{"formula": "GaN", "case": "substitutional indium impurity at the gallium site adjacent to a substitutional magnesium impurity at the gallium site (In_Ga–Mg_Ga), charge 0, spin 1/2, about C1 symmetry, nucleus: Ga with 4 N at 1.91 to 1.96 Å, 1.91 Å from the atom with the most spin, the 3rd highest in isotropic coupling's size of 3 such", "xc": "DD-PBE0 on HSE06 geometries", "remark": "may not be the lowest state of this charge; the cell is far too small for this state; sensitive to the k-mesh; the isotropic part lacks core polarization", "isotropic hyperfine parameter a(⁶⁹Ga) [MHz]": -32.9, "axial hyperfine coupling constant b of ⁶⁹Ga (with A∥ = a + 2b) [MHz]": -0.46}